Computed values

According to r²SCAN, Li₅In₄ (space group P-3m1, trigonal) (+1.6% uniaxial strain along [11-20]) has a mean ε_trans of -0.300 %. According to LDA, BaPb₃ (space group R-3m, rhombohedral) (+2% uniaxial strain along [0001]) has a mean ε_trans of -0.549 %. At the r²SCAN level, NbSiC₂ (space group P3m1, trigonal) (+2.4% uniaxial strain along [0001]) shows a mean ε_trans of -0.510 %. According to GGA-PBE, LaAlO₃ (space group I4/mcm, tetragonal) (+2% uniaxial strain along [001]) has a mean ε_trans of -0.565 %. At the GGA-PBE level, ordered AlAs₀.₅Sb₀.₅ (space group P3m1, trigonal) (+4.5% uniaxial strain along [1-100]) shows a mean ε_trans of -0.995 %. At the GGA-PBEsol level, RuCo₃Si₄ (space group R3, rhombohedral) (+0.5% uniaxial strain along [1-100]) shows a mean ε_trans of -0.144 %. At the GGA-PBE level, Al₄TiC₄ (space group P-3m1, trigonal) (+1% uniaxial strain along [1-100]) shows a mean ε_trans of -0.259 %. At the GGA-PBEsol level, TiNbN₂ (space group P4/mmm, tetragonal) (+0.5% uniaxial strain along [001]) shows a mean ε_trans of -0.070 %. At the PBE+D3(BJ) level, ordered SnS₀.₅Se₁.₅ (space group P-3m1, trigonal) (+2% uniaxial strain along [1-100]) shows a mean ε_trans of -0.651 %. According to GGA-PBEsol, Sr2TiSnO6 (space group I4/m) (-0.75% uniaxial strain along [001]) has a mean ε_trans of 0.229 %. At the GGA-PBE level, WN (space group P63/mmc) (+1.5% uniaxial strain along [1-100]) shows a mean ε_trans of -0.364 %. At the PBE+D3(BJ) level, NbMoS₄ (space group P-6m2, hexagonal) (-0.75% uniaxial strain along [11-20]) shows a mean ε_trans of 0.144 %. At the GGA-PBEsol level, tetragonal BaTiO₃ (space group P4mm, tetragonal) (-2.4% uniaxial strain along [110]) shows a mean ε_trans of 0.932 %. At the GGA-PBE level, Al₂O₃ (space group R3m, rhombohedral) (+1.6% uniaxial strain along [0001]) shows a mean ε_trans of -0.238 %. At the GGA-PBEsol level, rhombohedral Sb (space group R-3m, rhombohedral) (+1% uniaxial strain along [11-20]) shows a mean ε_trans of -0.370 %. According to r²SCAN, In8P7As (space group R3) (-3.6% uniaxial strain along [0001]) has a mean ε_trans of 0.984 %.